When Al_Hf in the TiN(001)/m-HfO2(010)/TiN(001) stack (in the m-HfO2 dielectric, 5.7 Å from the terminating plane of the electrode at interface 1, first shell of 6 O, density per area 9.4×10¹³ cm⁻²) is calculated with HSE06 hybrid DFT (remark: one site in one model; includes another atom's leaving its site; the charge is unsure), the defect charge state in electronic equilibrium with the electrode is -1 e.